Q: What does r2SCAN+U give for InMoO₄ (indium molybdenum oxide) in C2/c, monoclinic?
A: The mean atomic volume is 11.5 Å^3/atom.

Q: What does r2SCAN meta-GGA give for ScZrNS in R3m?
A: The mean atomic volume is 14.7 Å^3/atom.

Task: estimate the r2SCAN meta-GGA result for YIr₃Ga₂ intermetallic in P6/mmm, hexagonal.
Answer: mean atomic volume 17.0 Å^3/atom

Q: What does r2SCAN+rVV10 give for K₄AgU₃S₈ (potassium silver uranium sulfide) in R-3m, rhombohedral?
A: The mean atomic volume is 25.9 Å^3/atom.

Q: What does r2SCAN meta-GGA give for Hf₆CoSb₂ (hafnium cobalt antimonide) in P-62m, hexagonal?
A: The mean atomic volume is 20.4 Å^3/atom.

Q: What does r2SCAN+rVV10 give for Na₆ZnTe₄ (sodium zinc telluride) in P6₃mc, hexagonal?
A: The mean atomic volume is 29.4 Å^3/atom.

Q: What does r2SCAN+U give for Li₃Fe₂TiO₆ (lithium iron titanium oxide) in P-1, triclinic?
A: The mean atomic volume is 9.2 Å^3/atom.

Q: What does r2SCAN meta-GGA give for TaCuSi₂ (tantalum copper silicide) in P4/nmm, tetragonal?
A: The mean atomic volume is 13.9 Å^3/atom.

Task: estimate the r2SCAN+rVV10 result for Sr₃As (strontium arsenide) in R-3m, rhombohedral.
Answer: mean atomic volume 47.7 Å^3/atom

Task: estimate the r2SCAN meta-GGA result for CuMgP₂O₇ in C2, monoclinic.
Answer: mean atomic volume 10.7 Å^3/atom

Q: What does r2SCAN+U+rVV10 give for MnAl₂I₂Br₆ in C2/m, monoclinic?
A: The mean atomic volume is 33.3 Å^3/atom.

Q: What does r2SCAN+rVV10 give for Ba8BiAs3I4 in R-3m?
A: The mean atomic volume is 42.5 Å^3/atom.

Task: estimate the r2SCAN meta-GGA result for YAgZn intermetallic in C2/m, monoclinic.
Answer: mean atomic volume 20.8 Å^3/atom

Q: What does r2SCAN meta-GGA give for CaZnSi₂N₄ in I-4, tetragonal?
A: The mean atomic volume is 11.2 Å^3/atom.

Q: What does r2SCAN meta-GGA give for NpTeO₆ in R-3, rhombohedral?
A: The mean atomic volume is 14.0 Å^3/atom.

Task: estimate the r2SCAN meta-GGA result for ScTiP in Pnma.
Answer: mean atomic volume 16.7 Å^3/atom